Q: What does r2SCAN+rVV10 give for NiAuTe (F-43m)?
A: The E_f is 0.0 eV/atom.

Task: estimate the HSE06 result for Ga2At3 (I41/amd) (remark: doubtful).
Answer: E_f -0.5 eV/atom

Task: estimate the PBEsol result for MgZnCdSe2Te (Cm).
Answer: E_f -0.7 eV/atom

Q: What does LDA give for Ag2SiTe3 (C2/c) (remark: doubtful: it includes the strain energy of another functional's geometry)?
A: The E_f is 0.2 eV/atom.

Q: What does WC give for In2GaAl3As6 (P31m) (remark: doubtful: it includes the strain energy of another functional's geometry)?
A: The E_f is -0.3 eV/atom.

Q: What does BLYP give for NaCa2CsCl6 (R3)?
A: The E_f is -2.5 eV/atom.

Task: estimate the r2SCAN result for CdZnOS (P4/nmm).
Answer: E_f -1.0 eV/atom

Task: estimate the PBEsol result for NaHSe (P21/m).
Answer: E_f -0.6 eV/atom
As measured, NaHSe (II, R-3m) has a formation enthalpy of -27.8 kcal/mol, or -0.402 eV/atom.

Task: estimate the HSE06 result for ordered Hg0.25Cd0.75S0.5Se0.5 (R3m).
Answer: E_f -0.6 eV/atom

Q: What does PET-OMat-S (machine-learned potential) give for SrCa2Zn2Ga2 (R-3m)?
A: The E_f is -0.4 eV/atom.

Task: estimate the r2SCAN result for TlAsF4 (C2).
Answer: E_f -2.2 eV/atom

Q: What does PBEsol give for CaLaCuGa (F-43m)?
A: The E_f is -0.3 eV/atom.